Calculated properties

Compound; Symmetry; System; Theory; Remark; Result
C5H12Cl2N4OZn; P-1; at 1.5 GPa; HSE06+D3(BJ); doubtful; harmonic mean of the directional hole effective masses 4.364 m_0
Au2GaRhSc4; R-3m, #166; at 4.5 GPa; PBEsol+DMFT; -; "maximum PM-phase persistent d-shell moment 0.026 μB; maximum instantaneous local moment of a d shell 1.175 μB; quasiparticle mass enhancement factor m*/mb 1.008"
BaInAlO4; I4mm; -; vdW-DF-cx; -; formation energy -2.57 eV atom⁻¹
Ba2Co3P3; Immm; -; DFT (PBEsol); -; volume per atom 19.1 A^3/atom